DFT results

1. PdNi₂ (No. 164): PBEsol N(E) within ~0.4 eV of EF 1.484 states/eV per atom, spin polarization ratio near the Fermi energy -63.22 %, largest single-site spin moment (m_max) 0.744 μ_B
2. LaSO(110) slab (No. 64), slab thickness = 5.4 Å: PBEsol IP 3.99 eV
3. HfZr₅N₆ (No. 12): PBEsol N(E) within ~0.4 eV of EF 0.309 states/eV per atom
4. Ag₂In₃(101̄0) slab (No. 164), slab thickness = 4.1 Å: vdW-DF-cx calculated Eg 0.00 eV
5. Rb2PtC2 (P-3m1): PBE (remark: doubtful) static k value 12.6
6. WMoSSe₃ (No. 156), Sb-on-Mo substitution (SbMo), 1 in every 4 substituted: HSE06 (remark: doubtful) net μ_spin per cell 0.500 μ_B, largest single-site spin moment (m_max) 0.127 μ_B
7. CsRb₃H₄ (No. 221): PBEsol calculated Eg 2.25 eV
8. Co₃NiH₄ (No. 221): PET-OMat-S (machine-learned potential) formation energy per atom 0.02 eV per atom
9. NbN(110) slab (No. 109), slab thickness = 5.1 Å: MACE-MPA-0+D3(BJ) (machine-learned potential) specific surface energy 3.42 J/m^2
10. In₂CO(112̄0) slab (No. 187), slab thickness = 5.8 Å: PBEsol specific surface energy 0.92 J/m^2
11. TaWS₄ (No. 51): PBE+rVV10L N(E) within ~0.4 eV of EF 0.405 states/eV per atom
12. Ti₂CN (No. 166): r²SCAN cell length a 3.022 Å, c-axis lattice parameter 14.87 Å